Simulation summary

aqueous-phase Si-C bond scission by acidic hydrolysis (H3O⁺) in the SiF3-CH2Si(OH)3 cluster model of SiC or SiCO, plus 3 explicit H2O, etchant conc. 1 M, proceeding associatively by ωB97M-V/SMD//B3LYP-D4 (remark: this method missed its lab check; probably too high, as the hydronium must stay beside the bond) => Gibbs energy barrier at 25 °C (largest rise from the reactants or any minimum reached first) 184.9 kJ/mol, log10 of the Eyring rate per bond in s⁻¹ (25 °C, 1 mol/L of etchant) -19.6, log10 of the second-order Eyring rate constant per bond in L mol⁻¹ s⁻¹ (25 °C, dilute limit) -19.6
the aqueous cleavage of the Si-O bond of Si(OH)3-OAs(OH)2 (a cluster model of arsenic-doped oxide) by HF with H3PO4, 3 further explicit waters, etchant at 1 mol/L, its parts already together, associative path by LC-ωPBE-D3(BJ)/SMD//B3LYP-D4 (remark: this method missed its lab check) => Gibbs energy barrier at 25 °C (largest rise from the reactants or any minimum reached first) 51.0 kJ/mol, log10 of the Eyring rate per bond in s⁻¹ (25 °C, 1 mol/L of preassociated etchant) 3.9